SiO2 on Si0.5Ge0.5(001) strained to Si, Si dangling bond (backed by two Si and one Ge, a model of the Pb1 centre) with added F near the interface, 1.0 Å into the Si0.5Ge0.5 from interface 1 by DFT (r2SCAN) (remark: one site in one model; the site was built around H, so may be tight; a lower structure may be missing; not checked against measurements) => energy gained by binding F, relative to interstitial F 8.4 Å into Si₀.₅Ge₀.₅, for E_F at the Si₀.₅Ge₀.₅ valence-band edge 2.62 eV, E_b (positive = bound) vs. F_i at 8.4 Å depth in Si₀.₅Ge₀.₅, E_F = (E_V + E_C)/2 of Si₀.₅Ge₀.₅ 2.68 eV, E_b (positive = bound) vs. F_i at 8.4 Å depth in Si₀.₅Ge₀.₅, E_F = E_CBM of Si₀.₅Ge₀.₅ 2.36 eV